| Formula | Symmetry | System | Theory | Result |
|---|---|---|---|---|
| MgZnO2 | Pmc21 | Pt on Zn's site, an ordered alloy | r²SCAN | QTAIM charge of the Pt atom with the defect in the +2 charge state 1.39 e; QTAIM charge of the Pt atom with the defect in the +1 charge state 1.08 e; QTAIM charge of the Pt atom with the defect in the 0 charge state 0.67 e; QTAIM charge of the Pt atom with the defect in the -1 charge state 0.22 e; QTAIM charge of the Pt atom with the defect in the -2 charge state -0.43 e |
| HfZrO4 | P-1 | Pt on Zr's site, an ordered alloy | r²SCAN | QTAIM charge of the Pt atom with the defect in the +1 charge state 1.81 e; QTAIM charge of the Pt atom with the defect in the 0 charge state 1.64 e; QTAIM charge of the Pt atom with the defect in the -2 charge state 0.89 e; QTAIM charge of the Pt atom with the defect in the -4 charge state 0.00 e |